AcInOSe2 [P4/nmm]; GGA-PBEsol; hole mass (harmonic mean over directions): 0.401 m_e
NaBaHgSb [F-43m]; mBJ (remark: doubtful); hole mass (harmonic mean over directions): 0.658 m_e
Al4SnGeTe2 [I-4]; GGA-PBEsol; hole mass (harmonic mean over directions): 0.184 m_e
HoSb2O4Cl [P4/mmm]; HSE; hole mass (harmonic mean over directions): 0.766 m_e; largest spin moment on one atom: 3.957 μB
In4Ga3P3As4 [R3m], pressure: 6 GPa; GGA-PBEsol (remark: doubtful: the gap is so narrow that the bands may be inverted); hole mass (harmonic mean over directions): 0.101 m_e
K2NiF4-type Rb2ZnF4; r²SCAN; hole mass (harmonic mean over directions): 1.271 m_e
Pb3Sn2BeTe6 [C2/m]; r²SCAN; hole mass (harmonic mean over directions): 0.223 m_e
Cs2NiF4 [I4/mmm]; HSEsol (remark: doubtful); hole mass (harmonic mean over directions): 9.097 m_e
AlGeTe3 [P-31m]; AK13 (remark: doubtful); hole mass (harmonic mean over directions): 0.405 m_e
ordered MnS0.75Se0.25 [P3m1], lattice parameters set to Cd4S3Se values; GGA-PBEsol (remark: doubtful: the gap is so narrow that the bands may be inverted); hole mass (harmonic mean over directions): 0.265 m_e
Li2MgCdN2 [R3m], on the lattice of Li2MgZnN2; GGA-PBEsol; hole mass (harmonic mean over directions): 0.516 m_e
HgZn3S4 [P3m1], +2% biaxial strain in the (0001) plane; GGA-PBEsol; hole mass (harmonic mean over directions): 0.368 m_e; energy relative to the unstrained cell: 6.335 meV/atom; mean in-plane stress, positive in tension: 2.415 GPa
Cs2ScI5 [P4/mmm], under uniaxial strain of -1.5% in the [001] direction; HSE (remark: doubtful); hole mass (harmonic mean over directions): 0.935 m_e
Al6Si5 [R-3c], pressure: 5 GPa; vdW-DF3-opt2; hole mass (harmonic mean over directions): 0.357 m_e
Cu2CdGeS3Se [Cm]; r²SCAN (remark: doubtful: two programs disagree under PBEsol); hole mass (harmonic mean over directions): 0.303 m_e
Cd2Mg4S5Se [P3m1], shear strain of +3% between the [11-20] and [0001] directions; MS0; hole mass (harmonic mean over directions): 0.499 m_e
GaAl4P4As [I-4]; PBEsol+D3(BJ); hole mass (harmonic mean over directions): 0.302 m_e
CsAlS2 [C2/c], under uniaxial strain of -2.25% in the [010] direction; r²SCAN; hole mass (harmonic mean over directions): 2.016 m_e; energy relative to the unstrained cell: 1.078 meV/atom; uniaxial stress, positive in tension: -0.457 GPa
C17H15NO4 [P1], -1% isotropic strain within the (001) plane; r2SCAN+D3(BJ) (remark: doubtful); hole mass (harmonic mean over directions): 5.382 m_e
Na2MgGeS4 [I-42m]; r²SCAN; hole mass (harmonic mean over directions): 1.052 m_e
Mg2P2O7 [P21/c]; MS1; hole mass (harmonic mean over directions): 3.124 m_e
Mg2CdZnTe4 [Cm], -1.5% uniaxial strain along [001], other dimensions held; GGA-PBEsol; hole mass (harmonic mean over directions): 0.326 m_e
Pb2MgZnS4 [Pmm2]; GGA-PBEsol; hole mass (harmonic mean over directions): 0.351 m_e
C3H12AlN [R3m]; LDA (remark: doubtful); hole mass (harmonic mean over directions): 2.902 m_e
C6H4INO [P21]; r2SCAN+D3(BJ) (remark: doubtful); hole mass (harmonic mean over directions): 4.857 m_e
C4H7BrINS2 [Cc], [100] axis strained by -4.5%, remaining dimensions unchanged; r2SCAN+D3(BJ); hole mass (harmonic mean over directions): 1.901 m_e
In2Ga2SSe5 [Cm]; r2SCAN+D3(BJ); hole mass (harmonic mean over directions): 0.559 m_e
SiC [P3m1], under uniaxial strain of +2% in the [1-100] direction; r²SCAN; hole mass (harmonic mean over directions): 0.615 m_e; median energy of the optical transitions: 7.899 eV; energy relative to the unstrained cell: 6.255 meV/atom; uniaxial stress, positive in tension: 9.732 GPa; vs observed: unstrained SiC (6H, P63mc): hole mass = 1 m_e (single overall value)
KNaPH [P3m1], [11-20] axis strained by +3%, remaining dimensions unchanged; GGA-PBEsol; hole mass (harmonic mean over directions): 1.133 m_e; energy relative to the unstrained cell: 2.242 meV/atom; uniaxial stress, positive in tension: 1.310 GPa
C18H10Cl2O2S2 [P-1], pressure: 2 GPa; r2SCAN+D3(BJ) (remark: doubtful); hole mass (harmonic mean over directions): 3.519 m_e
C4H10N2S4 [P21/c], shear strain of +3% between the [010] and [001] directions; r2SCAN+D4; hole mass (harmonic mean over directions): 1.340 m_e
SnS2 [R-3m], +1% isotropic strain within the (10-10) plane; vdW-DF (remark: doubtful); hole mass (harmonic mean over directions): 1.211 m_e